{"compound": "RuOsSi2", "space_group": "Fm-3m", "system": "wavelength: 633, thickness: 10", "method": "PBEsol, from the optical spectrum", "intraband plasma energy ħω_p [eV]": 6.10}
{"compound": "Hf2Zr2CN3", "space_group": "R-3m", "system": "wavelength: 800, thickness: 10", "method": "PBEsol, from the optical spectrum", "intraband plasma energy ħω_p [eV]": 6.99}
{"compound": "BaNb7O9", "space_group": "P4/mmm", "method": "r2SCAN, from the optical spectrum", "intraband plasma energy ħω_p [eV]": 2.96}
{"compound": "Li5MgAlSn", "space_group": "No. 160", "method": "r2SCAN, from the optical spectrum", "intraband plasma energy ħω_p [eV]": 5.70}
{"compound": "RbZr3C2O2", "space_group": "No. 194", "system": "wavelength: 633, thickness: 10", "method": "r2SCAN, from the optical spectrum", "intraband plasma energy ħω_p [eV]": 3.72}
{"compound": "NiAs-type TiAs", "space_group": "P63/mmc", "method": "r2SCAN, from the optical spectrum", "intraband plasma energy ħω_p [eV]": 3.50}
{"compound": "Mg3NiZnSn3", "space_group": "No. 8", "method": "r2SCAN, from the optical spectrum", "intraband plasma energy ħω_p [eV]": 5.00}
{"compound": "ZrNiP", "space_group": "No. 62", "method": "r2SCAN, from the optical spectrum", "intraband plasma energy ħω_p [eV]": 2.65}
{"compound": "LiTlI", "space_group": "No. 129", "system": "wavelength: 633, thickness: 10", "method": "r2SCAN, from the optical spectrum", "intraband plasma energy ħω_p [eV]": 2.93}
{"compound": "Hg3AsF6", "space_group": "No. 71", "method": "r2SCAN, from the optical spectrum", "intraband plasma energy ħω_p [eV]": 3.61}
{"compound": "BaTl4Pb4", "space_group": "I4/mmm", "method": "r2SCAN+rVV10, from the optical spectrum", "intraband plasma energy ħω_p [eV]": 4.04}
{"compound": "Ti2B3", "space_group": "No. 63", "system": "wavelength: 450, thickness: 10", "method": "PBEsol, from the optical spectrum", "intraband plasma energy ħω_p [eV]": 3.85}